First-principles data

* bertrandite (Be₄Si₂O₇(OH)₂): HSEsol C33 236 GPa, C44 95.0 GPa, C66 65.2 GPa
* cubic BaF2 [Fm-3m]: r2SCAN+D4 C33 95.1 GPa, C44 26.5 GPa, C66 26.5 GPa; vs observed: C44 25.68 GPa (single crystal, 298 K)